At the Tersoff (force field) level, GeSi₇ (Pmm2) (+2% strain applied along the [001] axis) shows a volume per atom of 20.5 Å3/atom. At the PET-MAD-S 1.6 (machine-learned potential) level, GaAlNP (Pmc2₁) shows an isotropic shear modulus μ (Hill approximation) of 72.73 GPa, a Young's modulus E in the Hill approximation of 182.9 GPa, a Hill-averaged Poisson ratio of 0.258, a Vickers hardness HV from an empirical formula of 10.98 GPa, a polycrystalline P-wave velocity of 7.553 km s⁻¹ and a polycrystalline shear wave velocity of 4.316 km s⁻¹. At the rVV10 level, Zr₃Se₂Te₄ (P-3m1) shows a unit-cell edge length a of 3.934 Å, a c lattice constant of 19.77 Å, a crystallographic density Dx of 5.901 g/cm^3 and an average nearest-neighbour interatomic distance of 2.867 Å. According to hybrid DFT (HSE06), Ta2PtPd (Cmmm) (remark: doubtful: it includes the strain energy of another functional's geometry) has a heat of formation of -0.57 eV/atom. At the r2SCAN+rVV10 level, Sn₂TiSe₆ (C2/m) shows a heat of formation of -0.68 eV/atom. At the optB88-vdW level, CsRb₂InBr₄ (P2/m) (remark: doubtful: it includes the strain energy of another functional's geometry) shows a heat of formation of -1.78 eV/atom. According to PET-MAD-S 1.6 (machine-learned potential), Li2HgSiSe2Te2 (Fmm2) has a volume per atom of 27.3 Å3/atom. According to DFT-PBEsol, HfScCu (P4/mmm) (remark: doubtful) has an ab-plane electron-phonon resistivity at 300 K of 121.7 μΩ-cm, an e-ph resistivity at 300 K (I ∥ c) of 296.5 μΩ-cm, a total EPC strength λ of 1.858 and an electron mean free path λ (300 K) of 0.946 nm.